[r2SCAN] Al2SnSe (space group I-42d): density = 3.89 g/cm³, energy above competing phases = 130 meV/atom, cohesive energy = 3.53 eV/atom
[r2SCAN] TaSbO5 (space group C2/c): density = 7.46 g/cm³, energy above competing phases = 13 meV/atom, cohesive energy = 5.79 eV/atom
[r2SCAN+rVV10] beta-Ga2O3 (space group C2/m): density = 5.98 g/cm³, energy above competing phases = -358 meV/atom, cohesive energy = 5.07 eV/atom [experimental value: density = 5.88 g/cm³ (β, X-ray density), cohesive energy = 4.9031 eV per atom (β, monoclinic, 0 K)]
[r2SCAN] CsNdO2 (space group P63/mmc): density = 6.34 g/cm³, energy above competing phases = -66 meV/atom [experimental value: CsNdO2 (β-RbScO2 type, P-6m2): density = 6.28 g/cm³ (powder)]
[r2SCAN] strontium metaniobate (space group Pbcn): density = 5.07 g/cm³, energy above competing phases = 13 meV/atom, cohesive energy = 6.64 eV/atom [experimental value: SrNb2O6 (monoclinic, P21/c): density = 5.11 g/cm³ (298 K)]
[HSE06] Zn4Fe4Rh3SiO16 (space group P-1): density = 6.05 g/cm³, energy above competing phases = 41 meV/atom
[r2SCAN] Sc3Rh4Si4 (space group Immm): density = 6.40 g/cm³, energy above competing phases = 49 meV/atom, cohesive energy = 5.86 eV/atom, states at Fermi level = 0.44 per eV per atom
[r2SCAN] VFe14Ga (space group Cmmm): density = 7.86 g/cm³, energy above competing phases = 11 meV/atom, cohesive energy = 4.61 eV/atom, states at Fermi level = 0.47 per eV per atom
[r2SCAN+rVV10] OsZn16Sn15Sb16P16 (space group P1): density = 5.44 g/cm³, energy above competing phases = 64 meV/atom, cohesive energy = 3.08 eV/atom
[r2SCAN+rVV10] LaCu2Bi2 (space group Cmcm), no spin: density = 9.72 g/cm³, cohesive energy = 3.97 eV/atom, states at Fermi level = 0.267 per eV per atom
[r2SCAN] ScFePd6 (space group P4/mmm): density = 10.20 g/cm³, energy above competing phases = 13 meV/atom, cohesive energy = 4.66 eV/atom, states at Fermi level = 0.58 per eV per atom
[r2SCAN] α-Fe2O3 (space group R-3c): density = 5.32 g/cm³, energy above competing phases = -80 meV/atom, cohesive energy = 5.26 eV/atom [experimental value: density = 5.25 g/cm³ (hexagonal, 298 K), cohesive energy = 2403.8 kJ/mol (atomization enthalpy from thermochemical formation enthalpies)]